First-principles data

compound  case  theory  remark  result
a-HfO2 with 6.7 OH nm⁻²  recoil ejection of O from the surface, T = 0 K, cell area A = 1.19 nm², E_recoil = 12.65 eV, outward and ⊥ surface, O bound to 3 substrate Hf atoms, height −3.17 Å relative to the topmost atom, single trajectory  r2SCAN molecular dynamics  a learned potential made the glass  force pulling the O back (at 43.98 fs) 0.61 eV/Å; force pulling the O back (at 52.97 fs) 0.48 eV/Å; force pulling the O back (at 61.97 fs) 0.36 eV/Å; force pulling the O back (at 72.47 fs) 0.25 eV/Å; force pulling the O back (at 82.97 fs) 0.24 eV/Å
clean Al(110) surface after addition of 17.8 O/nm²  recoil ejection of O from the surface, 10.77 eV O recoil perpendicular to and away from the surface, outermost site, 2 O–Al surface bonds, cell area 0.90 nm², 0 K, one run  r2SCAN molecular dynamics  -  force pulling the O back (at 4.84 fs) 5.56 eV/Å; force pulling the O back (at 10.46 fs) 6.58 eV/Å; force pulling the O back (at 16.51 fs) 5.40 eV/Å; force pulling the O back (at 26.49 fs) 1.71 eV/Å; force pulling the O back (at 39.3 fs) 0.85 eV/Å; force pulling the O back (at 55.28 fs) 0.44 eV/Å